Simulation summary

[r²SCAN+rVV10] SrAs (P-62m): formation enthalpy = -1.3 eV/atom
[r²SCAN+rVV10] PaSc (P4/mmm): formation enthalpy = 0.2 eV/atom
[DFT-r2SCAN] orthorhombic Pr4Mg5Ge6 (Cmc21, no. 36): formation enthalpy = -0.7 eV/atom
[DFT-r2SCAN] hexagonal SrAlSi (P-6m2, no. 187): formation enthalpy = -0.5 eV/atom
[DFT-r2SCAN] chalcopyrite-type BeSiP2: formation enthalpy = -0.5 eV/atom
[DFT-r2SCAN] LaIr2B2 (Fddd): formation enthalpy = -0.8 eV/atom
[DFT-r2SCAN] hexagonal Ta3SiC2 (P63/mmc, no. 194): formation enthalpy = -0.6 eV/atom
[DFT-r2SCAN] Sc2HfN3 (Immm): formation enthalpy = -2.2 eV/atom
[DFT-r2SCAN] monoclinic anhydrous magnesium perchlorate (P21/c, no. 14): formation enthalpy = -0.5 eV/atom [experiment: formation enthalpy -588.3 kJ/mol (298 K)]
[DFT-HSE06] LiGaGeO4 (Imma): formation enthalpy = -2.0 eV/atom
[r²SCAN+rVV10] rhombohedral NaCu4Sb2 (R-3m, no. 166): formation enthalpy = -0.1 eV/atom
[DFT-HSE06] tetragonal Zn2GeSiAs4 (I-4, no. 82): formation enthalpy = -0.2 eV/atom